According to AM05, Na<sub>2</sub>SnH<sub>6</sub> in Fm-3m has a calculated energy band gap of 0.31 eV.
According to DD-r2SCANH, Pb5SnTe6 in P-3m1 has a calculated energy band gap of 1.00 eV.